Simulation summary

## amorphous InGaZnO4 of low density (5.53 g/cm³), O atom (bonded to 3 In and 1 Zn; 3.61 Å from the defect) at interstitial H (charge +1; as a hydroxyl; nearest metals In at 2.6 Å, Zn at 2.7 Å, In at 2.8 Å, Ga at 3.0 Å and In at 3.1 Å)
DFT-r2SCAN results
remark: not checked against measurements; a learned potential made the glass; without the cell's charged background, about 0.2 eV higher per unit of positive charge; with the core hole its sign may differ
O 1s BE shift (initial state only) vs. mean O BE of the defect-free film: -0.34 eV
initial-state O 1s core-level binding energy shift relative to the same atom in the defect-free structure: 0.16 eV